DFT (PBEsol) gives the (010) CoCuInBi surface (space group Pmc2<sub>1</sub>) (16.4 Å thick layer) a workfunction of 4.31 eV.
hybrid DFT (HSE06) predicts that the (110) Ba<sub>5</sub>Sr<sub>4</sub>Mg surface (space group P4/mmm) (9.2 Å thick layer) has a calculated band gap of 0.00 eV.
hybrid DFT (HSE06) predicts that the point defect Li<sub>Si</sub> (9-fold site) in Pt<sub>2</sub>Si (space group P31m) (1 out of 9) has a ΔE<sub>sub</sub> of 1.48 eV.
DFT (PBEsol) predicts that Au substituting for Si in Fe5Si3 (space group P63/mcm) (1 in 12) has a ΔE<sub>sub</sub> of 3.38 eV.
PET-OMat-S (machine-learned potential) predicts that the (100) Cs<sub>2</sub>SnBrI<sub>3</sub> surface (space group Immm) (14.4 Å thick layer) has a surface energy γ of 0.08 J/m2.
PBEsol+SOC gives the point defect Mo<sub>Ge</sub> in Mg<sub>2</sub>GeO<sub>4</sub> (space group I4<sub>1</sub>/amd) (1 out of 4) a total spin moment m<sub>s</sub> of the cell of 1.964 μ_B, a maximum site-projected spin moment of 1.513 μ_B and a maximum absolute local orbital moment of 0.110 μ_B.
DFT (LDA) gives the point defect Sn<sub>As</sub> (next to 4 Al) in GaAl<sub>3</sub>PAs<sub>3</sub> (space group Amm2) (1 out of 18) (remark: doubtful: it includes the strain energy of another functional's geometry) a ΔE<sub>sub</sub> of 2.53 eV.
hybrid DFT (HSE06) predicts that the neutral point defect Ga<sub>Ti</sub> (site 1 of 2) in Ti<sub>6</sub>GaSi (space group P-6m2) (24-site supercell) has a density of states within about 0.4 eV of the Fermi energy of 0.524 states/eV per atom.
PBEsol+D3(BJ) predicts that Ba2Zn (space group I4/mcm) (remark: doubtful: it includes the strain energy of another functional's geometry) has a heat of formation of -0.01 eV/atom.
DFT (LDA) predicts that a (110) slab of CuGeP<sub>2</sub> (thickness: approx. 8 Å, indexing: ordered cell) has a density of states within about 0.2 eV of the Fermi energy of 0.318 states/eV per atom.
hybrid DFT (HSE06) predicts that the (100) TaNbC<sub>2</sub> surface (space group P4/nmm) (7.9 Å thick layer) has a density of states within about 0.2 eV of the Fermi energy of 0.272 states/eV per atom.
DFT (r2SCAN) predicts that the (11-20) Mg<sub>2</sub>Cd<sub>3</sub>SeTe<sub>4</sub> surface (space group R3m) (6.8 Å thick layer) has an ionisation energy of 5.73 eV.